First-principles data

the (11-20) Zr2TiVC4 surface in R3m (4.7 Å film) was studied in DFT-r2SCAN, where its calculated E_g equals 0.00 eV.
Within DFT-r2SCAN, Hf2ZrScAl6 in C2 is found to have an E_f of -0.49 eV/atom.